clean RuAl(110) surface, surface Al atom (bonded to 6 Ru and 4 Al, and to Al of the adsorbate; 0.1 Å below the adsorbate-free surface's top heavy atom) beside intact adsorbed AlCl3, areal coverage of 1.00 per square nanometer by PBEsol ΔSCF on r²SCAN+rVV10 geometries (remark: its lab check passed, but had no case like this; at best metastable, as a reacted form is lower) → Al 2p3/2 CLS relative to the substrate component 0.25 eV
amorphous Al<sub>2</sub>O<sub>3</sub> with 7.2 OH groups/nm², surface Al atom (bonded to 4 O, and to F of the adsorbate; 1.5 Å below the adsorbate-free surface's top heavy atom) beside reacted ClF3 (split into ClFO (with O from the slab, with no bond to the surface) and 2 × F (on Al)), areal coverage of 0.90 per square nanometer by r²SCAN ΔSCF on r²SCAN+rVV10 geometries (remark: its lab check passed, but had no case like this; one small patch, and a learned potential made the glass; the surface is metastable, as it has a lower form; other products may be lower) → Al 2p3/2 CLS relative to the substrate component 0.67 eV, Al 2p3/2 XPS shift due to initial-state effects, measured from the substrate's own peak 0.23 eV, Al 2p3/2 XPS shift due to final-state effects, measured from the substrate's own peak 0.44 eV